Calculated properties

With PBEsol+D3(BJ), we obtain for SnSSe in Pbcm a total energy with respect to the Ima2 configuration with 71% unlike-atom pairs of -4.637 meV per atom.